DFT results

With r2SCAN+rVV10, we obtain for Li₂Ag₈Pb₅Mg₅S₂₀ [C2] a bulk modulus of 52 GPa. Calculations on ScPtP (scandium platinum phosphide) [P6̄2m] with DFT (r2SCAN) yield a calculated band-gap energy of 0.00 eV. Calculations on CrSnF₇ (chromium tin fluoride) [C222₁] with DFT (r2SCAN) yield a site magnetic moment (max.) of 2.40 μ_B, a magnetization of 0.00 T and an energy of the lowest non-ferromagnetic order relative to the ferromagnetic state of -16 meV per magnetic atom. As measured, Pd4Si (amorphous) has a density of 10.3 g/cm³ (298 K). Calculations on Pd₄Si (palladium silicide) [Cmmm] with DFT (r2SCAN) yield a theoretical density of 9.95 g/cm^3, an energy relative to the most stable decomposition products of 20 meV atom⁻¹, a crystal binding energy relative to isolated atoms of 4.69 eV/atom and a DOS at E_F of 0.37 per eV per atom. Calculations on W9TeO30 [P21/m] with hybrid DFT (HSE06) yield a calculated band-gap energy of 2.22 eV. Calculations on the Sc-Mn-Al compound Sc₂Mn₃Al₉ [Cmcm] with DFT (r2SCAN) yield a mean atomic volume of 16.0 Å3/atom. Calculations on Ba₇Ge₂S₆ [Imm2] with r2SCANh yield a calculated band-gap energy of 1.57 eV. With a learned potential, on a structure that the potential relaxed and DFT didn't, we obtain for ordered Cu₂Te₂.₅Se₀.₅ [Pmmn] a MLIP-relaxed volume (no DFT relaxation) of 23.44 Å3/atom, a MLIP formation energy (MLIP-relaxed structure, no DFT relaxation) of -0.026 eV/atom and a machine-learned force field energy above the hull of competing phases (MLFF-optimised geometry, not optimised by DFT) of 80 meV atom⁻¹. Calculations on a (101) slab of Sr₂NiSi₂ (strontium nickel silicide) [C2/m] (non-spin-polarized) with DFT (r2SCAN) yield a specific surface energy of 0.76 J m⁻². Calculations on a (101̄0) slab of Cu₁₉As₂ (copper arsenide) [P3̄] with DFT (r2SCAN) yield a specific surface energy of 1.35 J m⁻². In the lab, ZrAl2 (P63/mmc) shows a density of 4.561 g/cm³ (X-ray density). With DFT (r2SCAN), we obtain for the Zr-Al compound ZrAl₂ [Imma] a theoretical density of 4.44 g/cm^3 and a DOS at E_F of 0.33 per eV per atom. Calculations on ordered CaHf₀.₂₅Ti₀.₇₅O₃ [P2₁/c] with hybrid DFT (HSE06) yield a theoretical density of 4.87 g/cm^3 and an energy relative to the most stable decomposition products of 17 meV atom⁻¹.